First-principles data

## CdZn2STeSe [C2]
r2SCAN results
formation energy from the elements: -0.7 eV atom⁻¹

## TlGa3O4Cl4 [Fmm2]
r2SCAN+D4 results
static εr: 12

## AlGaB2N4 [Cm, monoclinic], ε_biax = -1.6% in the (100) plane
TM results
remark: doubtful: the cell isn't fully relaxed
strain-induced change in total energy: 8.386 meV per atom
average in-plane normal stress (+ tensile, − compressive): -10.33 GPa

## Sc2CuO [R3m, rhombohedral]
RPA@PBEsol results
remark: doubtful: it includes the strain energy of another functional's geometry
formation energy from the elements: -1.5 eV atom⁻¹

## KS8 [I-4m2, tetragonal]
r2SCAN results
formation energy from the elements: -0.2 eV atom⁻¹

## Al2PtMo [P4/mmm, tetragonal], -3% biaxial strain parallel to (001), zero out-of-plane strain
rev-vdW-DF2 results
remark: without LO-TO splitting
maximum zone-center phonon frequency (no LO-TO splitting): 392 cm-1

## CuIn3P2Te2 [P-4m2]
r2SCAN results
remark: doubtful: the gap is so narrow that the bands may be inverted
directional harmonic mean hole mass ⟨1/mh*⟩⁻¹: 0.115 m0

## ordered Mg0.5Zn1.5Pd [P6/mmm, hexagonal]
r2SCAN results
electron-phonon resistivity at 300 K: 10 μΩ-cm

## ordered Mg0.5Cd0.5Te [R3m, rhombohedral]
r2SCAN results
calculated direct band gap: 1.832 eV

## Sn3CdSe4 [Pm-3m, cubic]
PBEsol results
bulk elastic modulus: 59 GPa

## BeZnSe2 [R3m], +3% uniaxial strain along [0001]
HSE06 results
calculated direct band gap: 3.128 eV

## Na2HgSiS4 [I-42m], on the lattice of Na2HgSiSe4
HISS results
calculated bandgap energy: 2.3 eV

## ScSiSe3 [R-3, rhombohedral]
rVV10 results
C44: 9.10 GPa
Hill-averaged Poisson ratio: 0.259

## TiIn3 [I4/mmm]
AM05 results
remark: without LO-TO splitting
maximum zone-center phonon frequency (no LO-TO splitting): 200 cm-1

## InNb2C [R3m, rhombohedral]
optB88-vdW results
electronic density of states near the Fermi level (within about 0.2 eV): 0.431 states/eV per atom
Fermi-surface average of vF: 4.375 10⁵ m/s

## Al2BPAs2 [P3m1, trigonal], at 6 gigapascals
PBEsol results
V/N: 18 Å³ per atom